{"formula": "Sn2SiGeO8", "sg": "#65", "xc": "DFT-r2SCAN", "formation energy [eV/atom]": -2.01}
{"formula": "Fe2TeSO8F2", "sg": "#5", "xc": "DFT-PBEsol", "remark": "not the ground state", "formation energy [eV/atom]": -1.27}
{"formula": "La2OS2", "sg": "#14", "xc": "MACE-MPA-0 (machine-learned potential)", "formation energy [eV/atom]": -2.75}
{"formula": "ordered Ti0.25Zr0.75S2", "sg": "#166", "xc": "SCAN", "remark": "doubtful: it includes the strain energy of another functional's geometry", "formation energy [eV/atom]": -1.71}
{"formula": "ordered Ge0.3Si0.7", "sg": "#8", "xc": "rVV10", "remark": "doubtful: it includes the strain energy of another functional's geometry", "formation energy [eV/atom]": 0.03}
{"formula": "MgZnTe2", "sg": "R3m", "xc": "DFT-PBEsol", "formation energy [eV/atom]": -0.58}
{"formula": "SrHfRu4Si4", "sg": "#12", "xc": "PET-MAD-S 1.6 (machine-learned potential)", "formation energy [eV/atom]": -0.70}
{"formula": "In2GaAl3P3As3", "sg": "Cm", "xc": "DFT-PBEsol", "formation energy [eV/atom]": -0.36}